Simulation summary

Co₄PdCu (No. 174), on the lattice of Co4NiCu by r2SCAN+SOC → density of electronic states g(E) within roughly 0.2 eV on either side of the Fermi level 0.675 states/eV per atom, highest spin moment of any atom 1.870 μ_B, maximum absolute local orbital moment 0.065 μ_B